Computed values

We ran r2SCAN on a (001) slab of monoclinic ZnNi2O3(O2) (C2/m) (NiO termination above O) and found that its surface energy is 0.8 J/m².

When phosphorus incorporated on the arsenic sublattice (P_As) in orthorhombic Cd2SiAs4 (Pnma) (8d (0.04, -0.01, 0.67), at the defect's most favourable chemical potentials) is calculated with r²SCAN with HSE06 band edges, the formation energy with Fermi level in mid gap is 0.16 eV.

We ran HSE06 on lanthanum incorporated on the zirconium sublattice next to magnesium incorporated on the hafnium sublattice (La_Zr–Mg_Hf) in monoclinic HfZrO4 (Pc) (ordered alloy) (remark: the host may rearrange around La_Zr–Mg_Hf(+1); the host may rearrange around La_Zr–Mg_Hf(0)) and found that its transition level above valence band (+1/0) is 0.67 eV and its transition level below conduction band (+1/0) is 4.92 eV.

We ran r2SCAN on a (100) slab of triclinic MoSb2O6 (P-1) (Sb termination above O and O, from the bulk band edges) and found that its electron affinity is 3.6 eV.

We ran HSE06 on the (210) surface of Cs3NiF7 (P4/mbm) (ending in Cs over CsF (out of CsNiF), F and 2 F, from the bulk band edges) and found that its ionization potential is 6.9 eV.

When S vacancy in Se2S (C2) is calculated with r²SCAN+rVV10 with HSE06 band edges (remark: From another starting structure this defect rearranged the whole cell, so a lower form exists, its energies are upper limits, and its levels may be wrong), the zero phonon line (electron capture at charge 0) is 1.17 eV, the relaxation energy (electron capture at charge 0) is 0.29 eV, the emission peak if radiative (electron capture at charge 0) is 0.88 eV and the emission width at 300 K (electron capture at charge 0) is 0.29 eV.

When lithium incorporated on the zinc sublattice (Li_Zn) in cubic MgZn3S4 (P-43m) is calculated with r²SCAN with HSE06 band edges (remark: further charges may be stable), the zero phonon line (electron capture at charge 0) is 3.07 eV, the relaxation energy (electron capture at charge 0) is 0.62 eV, the mean phonon energy (electron capture at charge 0) is 30 meV, the lower bound on the Huang Rhys factor (electron capture at charge 0) is 20.6, the classical barrier to nonradiative capture (electron capture at charge 0) is 2.43 eV and the emission peak if radiative (electron capture at charge 0) is 2.45 eV.

We ran r²SCAN+U on a neutral vacancy on the chromium sublattice (V_Cr) in orthorhombic NiCr2O4 (Ima2) (4a site (0, 0, 0.5), Cr-rich conditions) and found that its change of net moment is 2 μB.

When monoclinic HfTiO4 (P2/c) is calculated with r2SCAN, the calculated least direct gap is 3.79 eV and the calculated band gap with spin-orbit coupling is 3.53 eV. As measured, HfTiO4 (orthorhombic, Pbcn) has an optical gap of 3.42 eV (film, as deposited, indirect allowed transition, XPS Hf:Ti 0.48:0.52, optical absorption).

When Sb on Te's site in Te2SO7 (Pmn21) (in the growth that favours it most) is calculated with r²SCAN+rVV10 with HSE06 band edges, the formation energy with Fermi level in mid gap is -0.04 eV.

When a (22-1) slab of monoclinic BaAg2SnSe2S2 (C2) (half a layer of Ag termination above Ba and, on the other side, half a layer of Ag termination above Se) is calculated with r²SCAN+rVV10, the mean surface energy is 0.61 J/m² and the mean tensile surface stress averaged over directions is 0.6 N/m.

When a vacancy on the selenium sublattice (V_Se) in rhombohedral ScSiSe3 (R-3) (growth conditions giving the lowest defect formation energy) is calculated with r²SCAN+rVV10 with HSE06 band edges, the formation energy with Fermi level at valence band top (charge +2) is 0.59 eV, the formation energy with Fermi level at valence band top (charge +1) is 1.49 eV and the formation energy with Fermi level at valence band top (charge 0) is 2.40 eV.

When a vacancy on the selenium sublattice (V_Se) in orthorhombic TbErAg2Se4 (Cmm2) (crystallographic site 4e, x/a = 0, y/b = 0.3, z/c = 0.28) is calculated with DD-RSH-CAM (remark: further charges may be stable; 4f levels left out), the transition level above valence band (+2/0) is 0.97 eV and the transition level below conduction band (+2/0) is 1.09 eV.

We ran r2SCAN on a (001) slab of tetragonal Cu7Ag (P4/mmm) (Ag termination above Cu) and found that its work function is 4.4 eV.

We ran r2SCAN on the (111) surface of Cu2MgSiSeS3 (Cm) (ending in S over Si, S and Cu and, on the other side, ending in Cu over S) and found that its mean surface energy is 0.56 J/m², its empty surface states below conduction bottom is 0.36 eV and its mean tensile surface stress averaged over directions is 0.2 N/m.

We ran r²SCAN+rVV10 on a random solid solution of CdSn0.25Ge0.75As2 (I-42d) and found that its volume is 26 Å³ per atom.

We ran DD-RSH-CAM on tin incorporated on the bismuth sublattice (Sn_Bi) in rhombohedral Bi3ScO6 (R-3) and found that its transition level above valence band (+1/-1) is 2.64 eV and its transition level below conduction band (+1/-1) is 1.42 eV.

We ran r²SCAN with HSE06 band edges on a nitrogen interstitial (N_i) in triclinic Al11O15N (P1) (remark: further charges may be stable) and found that its unpaired electrons (charge +3) is 0.00, its unpaired electrons (charge +2) is 1, its unpaired electrons (charge +1) is 2, its unpaired electrons (charge 0) is 1, its unpaired electrons (charge -1) is 0.00 and its unpaired electrons (charge -3) is 0.00.

When Li on Mg's site in Mg2Sn2As3P (C2) (in the growth that favours it most) is calculated with r²SCAN+rVV10 with HSE06 band edges, the formation energy with Fermi level in mid gap is 0.79 eV.

We ran HSE06 on boron incorporated on the carbon sublattice next to a carbon interstitial (B_C–C_i) in 4H-SiC and found that its binding energy (positive if they attract) (B_C(-1) + C_i(0) → B_C–C_i(-1)) is 0.80 eV.

We ran HSE06 on Si on Al's site next to a vacancy of Al in α-Al2O3 (R-3c) (remark: Si_Al–v_Al(-4) may not be converged; Si_Al–v_Al can rearrange into a lower defect; v_Al can rearrange into a lower defect) and found that its binding energy (positive if they attract) (Si_Al(-1) + v_Al(-3) → Si_Al–v_Al(-4)) is -0.37 eV.

When the (11-20) surface of Ba7Sn(BO3)6 (R-3) (ending in half a plane of Ba2O2 over Ba) is calculated with r2SCAN, the outer atoms move out from slab middle (Ba) is -0.21 Å and the outer atoms move out from slab middle (O) is -0.17 Å.

We ran r2SCAN on Cu as a dilute alloying solute in orthorhombic Ag3Sn (remark: it replaces Ag) and found that its heat of solution at saturation is 0.34 eV and its change of volume is -5.8 Å³ per solute atom.

We ran HSE06 on a (0001) slab of rhombohedral CsNdTe2 (R-3m) (half a layer of Cs termination above Te, from the bulk band edges) (remark: 4f levels left out) and found that its electron affinity is 0.2 eV.